DFT results

* MnRu2Sn [P4/mmm]: DFT (PBEsol) volume 14.6 Å³/atom